Simulation summary

Task: estimate the G0W0 from r2SCAN (with r2SCAN's spin-orbit coupling added) result for tetragonal In2SrBa2O6 (space group I4/mmm, No. 139).
Answer: calculated direct QP gap (G₀W₀+SOC) 3.31 eV and calculated difference between the direct and fundamental band gaps (G0W0+SOC) 0.70 eV